Computed values

compound; symmetry; functional; E_mix (ref. Rb3NaAu2Sb2 and Rb3NaAu2Bi2, both Pm) [meV atom⁻¹]
Rb3NaAu2BiSb; Pm; r²SCAN; 2.924